Simulation summary

Within r²SCAN+rVV10, a free-standing (010) film of 5 cation layers cut from polar orthorhombic (Pmn21) HfO2 (indexed on a 3.4 × 5.1 × 3.8 Å cell, bare) (remark: not checked against measurements; the k-mesh can miss a band edge) is found to have an EEA from the bulk CB edge on the high-vacuum-level side of the film of 3.61 eV and an electron affinity from the bulk CBM at the surface with the lower vacuum level of 2.96 eV. a substrate-free Hf0.5Zr0.5O2 film 6 cation layers thick, cut parallel to the (110) plane of the tetragonal P42/nmc crystal (indexed using lattice parameters 3.6, 3.6 and 5.2 Å, Hf planes alternating with Zr planes, 1 O-to-NH exchange(s) per 26 Å² on each of the two surfaces) was studied in r²SCAN+rVV10 (remark: not checked against measurements; it may have no barrier to the lower form; sensitive to the arrangement of H; only metastable; the k-mesh can miss a band edge), where its χ (bulk CBM, two-surface average) equals 2.21 eV. Within r²SCAN+rVV10, a free-standing (111) film of 3 cation layers cut from monoclinic (P21/c) ZrO2 (with 4 H2O taken up on each face per 49 Å² cell) (remark: not checked against measurements; sensitive to the arrangement of H; the k-mesh can miss a band edge) is found to have a χ (bulk CBM, two-surface average) of 2.22 eV.